MgO/BeO superlattice (rock salt, (110) orientation), 5 and 1 cation planes in turn, stress-free, space group Pm, pseudocubic axes a ≤ b / DFT (LDA) (remark: not checked against measurements) / mean polar displacement Δ_Mg along a 0.017 angstrom / mean polar off-centring of magnesium along the b axis 0.017 angstrom / average polar displacement of Mg along c 0.071 angstrom / ionic contribution to the polarization based on formal charges 34.6 μC/cm²
α-Ga2O3, Cu at an interstitial site (Cu_i) / r2SCAN with HSE06 band edges (remark: a lower state may be missing; less sure for a partly filled d or f shell; an unsure finite-size correction; the host's gap may be too narrow) / (2+/3+) level relative to the valence band maximum 1.48 eV / (2+/3+) level's depth below the conduction band minimum 3.16 eV
IrF6 + B → IrF5 + BF reaction with all species adsorbed on Ir(211) / harmonic transition-state theory on r2SCAN+rVV10//rev-vdW-DF2 (remark: the same calculation in rev-vdW-DF2 missed its lab check on barriers) / log10 of the forward reaction rate per site in s⁻¹ at unit coverages and 200 °C 1.6 / log10 of the forward reaction rate per site in s⁻¹ at unit coverages and 300 °C 3.5 / log10 of the forward reaction rate per site in s⁻¹ at unit coverages and 400 °C 4.9 / log10 of the reverse reaction rate per site in s⁻¹ at unit coverages and 300 °C -20.0
gas-phase electron-impact dissociative ionization BClBr2 + e⁻ → Br⁺ + BClBr + 2e⁻ / PBE0-D3(BJ)//ωB97X-D3(BJ) (remark: not checked against measurements) / thermochemical threshold at 0 K 15.96 eV
2H-MoS2 (space group P63/mmc), P on S's site next to a vacancy of S, 2H polytype, at the measured lattice, charge -1 / DFT-r2SCAN (remark: such values missed their lab check, which had only other elements) / Mo 3d EB(defective) − EB(pristine) in the initial-state picture for an atom 3.6 Å from the defect centre -0.46 eV / Mo 3d EB(defective) − EB(pristine) in the initial-state picture for an atom 3.7 Å from the defect centre -0.68 eV / initial-state S 2p core-level binding-energy shift relative to the perfect crystal, averaged over 2 atoms 4.1 Å from the defect center -0.33 eV / initial-state S 2p core-level binding-energy shift relative to the perfect crystal, averaged over 2 atoms 4.2 Å from the defect center -0.39 eV / S 2p EB(defective) − EB(pristine) in the initial-state picture for an atom 4.6 Å from the defect centre -0.33 eV / S 2p EB(defective) − EB(pristine) in the initial-state picture for an atom 4.8 Å from the defect centre -0.39 eV
pristine W(110), ordered monolayer of the carboxylic acid C13H26O2 (R-COOH → RCOO* + ½ H2, R = dodecyl), 4.04 molecules/nm², 2 per cell / BEEF-vdW on rev-vdW-DF2 geometries (remark: not checked against measurements) / grafting energy per molecule from the vapour onto the ungrafted surface (favourable when negative) -2.69 eV / work function of the surface without the monolayer 5.07 eV
SiMe2(NMe2)2 adsorbed on bare Ni(111), molecular adsorbate, areal density 1.20 nm⁻² / r2SCAN+rVV10 / q_ads (Bader, net) 0.02 e / Δφ upon adsorption -2.14 eV / modulus of the adsorbate's Hirshfeld-projected spin magnetic moment 0.04 μB
4H-SiC (space group P63mc), N on C's site next to interstitial H, 4H polytype, charge +1, spin 1/2, on the quasi-cubic site of C, about Cs symmetry, nucleus: Si with 4 C at 1.87 to 1.89 Å, 2.46 Å from the atom with the most spin / DFT-HSE06 (remark: this charge is never the stable one; the isotropic part lacks core polarization) / eigenvalue of A(²⁹Si) closest to zero -21.3 MHz / ²⁹Si A-tensor principal component of second-largest magnitude -21.7 MHz / largest-magnitude principal value of the ²⁹Si hyperfine tensor -27.2 MHz